Simulation summary

1. Co$_2$(AsO$_4$)(OH) (cobalt(II) arsenate hydroxide) (Pnnm, orthorhombic): HSE calculated band gap 3.5 eV
2. KSrYWO$_6$ (F$\bar{4}$3m, cubic): r²SCAN calculated band gap 3.0 eV
3. NaBiCoCl6 (P-31c): HSE calculated band gap 4.1 eV
4. C-type InP3O9 (Cc): HSE calculated band gap 6.7 eV [measured: InP3O9 (phase not stated): band gap = 5.6 eV]